Formula & Space group & Case & Functional & Remark & Work function [eV] \\
\hline
CuHfPd(110) slab & #107 & 7.1 Å film & HSE06 & - & 4.27 \\
Pt$_5$Sc$_2$Zn(100) slab & #55 & 8.3 Å film & PBEsol & - & 4.06 \\
CoCr$_3$Te$_8$ & #12 & 2D sheet, 1 layer & HSE06 & - & 5.71 \\
WPd4 & - & (001) film, about 8 Å thick, with Ni for the outermost Pd & PBEsol & - & 4.76 \\
BaBiIn$_3$ & - & (100)-cut slab, about 7 Å thick & r²SCAN & - & 3.54 \\
Pd2Ag5 & C2/c & (001) surface, 11.0 Å film & r²SCAN & - & 4.28 \\
BaGe$_2$Mg$_2$ & - & (100)-cut slab, about 9 Å thick & HSE12 & doubtful: this k-mesh is coarse for a metal & 3.02 \\
BiN$_2$U$_2$(101) slab & #139 & 7.4 Å film & r²SCAN & doubtful: the smearing may have much effect on the result & 2.67 \\
NiPtZn$_3$(001) slab & #15 & 8.6 Å film & r2SCAN+rVV10 & - & 4.89 \\
Co$_3$Ni$_2$Pt$_3$(100) slab & #71 & 3.6 Å film & HSE06 & - & 4.79 \\
Zr3CoGe2 & Pnma & (100) surface, 10.6 Å film & PBEsol & - & 4.06 \\
Ga$_2$Ni$_8$Sb & - & (001)-cut slab, about 11 Å thick (on the ordered crystal's own axes), with Ru for the outermost Ni & r²SCAN & doubtful & 4.36 \\